Compound & Case & Functional & Remark & Result \\
\hline
2H-AlN & $\mathrm{Zr_{Al}}$–$\mathrm{Sc_{Al}}$ center, charge -1, spin 1, about Cs symmetry, nucleus: Al with 4 N at 1.83 to 1.90 Å, 3.24 Å from the atom with the most spin, mean of 2 alike & DFT-HSE06 & - & spin density integrated over the atom's Voronoi cell 0.011 electrons; site-projected net spin of s character (PAW sphere) 0.003 electrons; p-orbital spin population in the atom's PAW sphere 0.003 electrons; integrated d spin density inside the atomic PAW sphere 0.001 electrons \\
polar orthorhombic (Pca21) HfO2 with Sr on 3.12% of the cation sites and Ta on 6.25% of the cation sites & stress-free, one quasi-random Hf29Ta2SrO64 cell, uniform polarization reversal through the tetragonal structure & HSE06 on r²SCAN+rVV10 geometries & - & theoretical band-gap energy (at the transition state) 5.6 eV \\
cubic CdTe & point defect $\mathrm{Mo_{i}}$ & r²SCAN+rVV10 with HSE06 band edges & a lower state may be missing; a charge may not be stable; a further charge may be stable & upper limit of the stable charge-state range 3 e \\
C at an interstitial site near the interface between (0001)-oriented 4H-SiC and its Al$_2$O$_3$ overlayer & C-face (000$\bar{1}$) 4H-SiC/a-Al$_2$O$_3$ interface 2, 0.5 Å on the Al$_2$O$_3$ side, bonded to 1 C + 3 Si in the +2 state and to 2 Al + 1 C + 1 Si in the -4 state & DFT-r2SCAN & one site in one model; the glass itself may hold the carrier; includes a wider rearrangement of the stack; involves a charge that breaks a bond of the interface's own; not converged with the cell's size; the same calculation in HSE06 missed its lab check & E$_t$ − E$_v$ (-2/-3), 4H-SiC 2.38 eV \\